Computed values

Within DFT-r2SCAN, laurionite-type HPbOI is found to have a theoretical bandgap of 3.24 eV.
Mg3IrAu2 (space group P4/mmm) was studied in DFT (LDA), where its theoretical bandgap equals 0.00 eV.
the SrPtGa3(1 0 0) surface (space group I4mm) (6.5 Å film) was studied in DFT-HSE06, where its theoretical bandgap equals 0.00 eV.
the CaAuBiSe3(1 0 0) surface (space group P21/m) (15.1 Å film) was studied in DFT-PBEsol, where its theoretical bandgap equals 0.40 eV.
Within HISS+SOC, the (11-20) surface of CaZnSbH (space group R-3m) (4.3 Å film) is found to have a theoretical bandgap of 2.60 eV.
Na3FeSiCO7 (space group P21/m) was studied in DFT-HSE06 (remark: not the ground state), where its theoretical bandgap equals 3.67 eV.
Mg2Pd4AuBi (space group R-3m) was studied in HSE12s, where its theoretical bandgap equals 0.00 eV.
The (010) surface of Hf3WC4 (space group C2/m) (6.4 Å film) was studied in r²SCAN+SOC, where its theoretical bandgap equals 0.00 eV.
the RbK5As2(11-20) surface (space group P3m1) (14.4 Å film) was studied in DFT-HSE06, where its theoretical bandgap equals 0.34 eV.
Within M06-SX, Sr4MgZnSb2As2 (space group Cm) is found to have a theoretical bandgap of 1.05 eV.
Within DFT (LDA), the (1 0 0) facet of NaCuF3 (sodium copper trifluoride) (space group Pnma) (11.1 Å film) is found to have a theoretical bandgap of 0.00 eV.
Within DFT-HSE06, the Sc8Hf2Zr(1 1 0) surface (space group P-1) (8.6 Å film) is found to have a theoretical bandgap of 0.00 eV.